1. Y₃NiAl intermetallic in Pnma, No. 62: r²SCAN real part of the dielectric function at 633 nm -2.6, imaginary part of the dielectric function at 633 nm 16
2. calcium zinc silicide (Ca₂Zn₅Si) in Cmcm, No. 63: r²SCAN real part of the dielectric function at 633 nm -2.4, imaginary part of the dielectric function at 633 nm 16
3. RhPdZn₄ intermetallic in C2/m, No. 12: r²SCAN real part of the dielectric function at 633 nm -5.5, imaginary part of the dielectric function at 633 nm 13
4. Mg2B in R3m: r²SCAN real part of the dielectric function at 633 nm -26, imaginary part of the dielectric function at 633 nm 22
5. ZrMoCr₄ intermetallic in F4̄3m, No. 216: r²SCAN real part of the dielectric function at 633 nm 3.1, imaginary part of the dielectric function at 633 nm 43
6. Sc₆IrCu₂ intermetallic in Immm, No. 71: r²SCAN real part of the dielectric function at 633 nm -1.3, imaginary part of the dielectric function at 633 nm 21
7. yttrium nickel platinum phosphide (Y₂Ni₃PtP₄) in P4̄m2, No. 115: r²SCAN real part of the dielectric function at 633 nm 2.6, imaginary part of the dielectric function at 633 nm 19
8. calcium palladium germanide (Ca₃Pd₂Ge₄) in C2/m, No. 12: r²SCAN real part of the dielectric function at 633 nm 0.24, imaginary part of the dielectric function at 633 nm 14
9. SrRh12B6 in R-3m: r²SCAN real part of the dielectric function at 633 nm -5.2, imaginary part of the dielectric function at 633 nm 22
10. Zr2SeS2 in C2/c: r²SCAN real part of the dielectric function at 633 nm -0.16, imaginary part of the dielectric function at 633 nm 6.4
11. Sc6Pd5Cu in Immm: r²SCAN real part of the dielectric function at 633 nm -5.1, imaginary part of the dielectric function at 633 nm 5.7
12. AuGeTe3 in C2/m: r2SCAN+rVV10 real part of the dielectric function at 633 nm 3.9, imaginary part of the dielectric function at 633 nm 16
13. Ta₃GeB in Cmcm, No. 63: r²SCAN real part of the dielectric function at 633 nm 1.7, imaginary part of the dielectric function at 633 nm 21
14. Eu3Ga4Ge6 in C2/m: r²SCAN real part of the dielectric function at 633 nm 19, imaginary part of the dielectric function at 633 nm 21
15. zirconium tantalum sulfide (ZrTaS₄) in C2/m, No. 12: r2SCAN+rVV10 real part of the dielectric function at 633 nm 9.2, imaginary part of the dielectric function at 633 nm 7.5
16. Ca₂SnBi₆ intermetallic in C2/m, No. 12: r2SCAN+rVV10 real part of the dielectric function at 633 nm -11, imaginary part of the dielectric function at 633 nm 25